Within GGA-PBE, AgAl (11-20) (space group R-3m) (10.2 Å thin film) is found to have an electronic DOS in a window of about ±0.2 eV centered on the Fermi energy of 0.383 states/eV per atom.

Within GGA-PBEsol, GeCSi<sub>6</sub> (010) (space group Cm) (9.3 Å thin film) is found to have an electronic DOS in a window of about ±0.2 eV centered on the Fermi energy of 0.266 states/eV per atom.

TaWMoP<sub>3</sub> (space group P3m1) was studied in GGA-PBEsol, where its electronic DOS in a window of about ±0.2 eV centered on the Fermi energy equals 0.438 states/eV per atom, its Voigt–Reuss–Hill shear modulus equals 139.5 GPa, its aggregate Young's modulus Y (VRH) equals 349.6 GPa, its second-order elastic constant C<sub>11</sub> equals 344.6 GPa, its second-order elastic constant C<sub>12</sub> equals 137.8 GPa and its second-order elastic constant C<sub>13</sub> equals 178.0 GPa.

ZrTiGe2Si2 (space group C2) was studied in r2SCAN meta-GGA, where its electronic DOS in a window of about ±0.2 eV centered on the Fermi energy equals 0.334 states/eV per atom.

NiGe (space group R-3m) was studied in PW91, where its electronic DOS in a window of about ±0.2 eV centered on the Fermi energy equals 0.655 states/eV per atom and its average band velocity magnitude at E<sub>F</sub> equals 4.375 10⁵ m/s.

An isolated sheet of TiSSe (space group P3m1) (N = 3 layers) was studied in MS2, where its electronic DOS in a window of about ±0.2 eV centered on the Fermi energy equals 0.179 states/eV per atom.

FeIrAl<sub>2</sub> (110) (space group Fm-3m) (8.3 Å thin film) was studied in GGA-PBEsol, where its electronic DOS in a window of about ±0.2 eV centered on the Fermi energy equals 0.914 states/eV per atom, its spin polarization near E<sub>F</sub> equals -44.79 % and its highest spin moment of any atom equals 2.149 μB.

Within GGA-PBE, a sheet of monoclinic WNbTe₄ (space group Cm, no. 8) (2 monolayers) is found to have an electronic DOS in a window of about ±0.2 eV centered on the Fermi energy of 0.534 states/eV per atom.